Simulation summary

Task: estimate the r²SCAN ΔSCF on r²SCAN+rVV10 geometries result for a C atom (bonded to 3 H and N; one of 8 alike) of intact adsorbed Zr(NMe2)4 on clean GaAs(110) (at a coverage of 0.74/nm²) (remark: not checked against measurements).
Answer: C 1s core-level binding-energy shift relative to C bonded to 3 H and N in gaseous Zr(NMe2)4, averaged over 8 such atoms 0.19 eV, initial-state part of the C 1s shift (relative to C bonded to 3 H and N in gaseous Zr(NMe2)4, a mean over 8 such atoms) 1.40 eV and final-state (screening) part of the C 1s shift relative to C bonded to 3 H and N in gaseous Zr(NMe2)4, a mean over 8 such atoms -1.21 eV

Q: What does r²SCAN+rVV10 give for a regular silicon-silicon bond near the interface of SiO2 with (001) silicon (structural model 3) (1.6 Å into the Si from interface 1, total charge 0, reaction: Si-Si + HCl → Si-Cl + H-Si) (remark: one path at one site in one model; more than one step, with one saddle converged; not checked against measurements)?
A: The barrier for the forward reaction is 1.38 eV and the reverse barrier is 0.90 eV.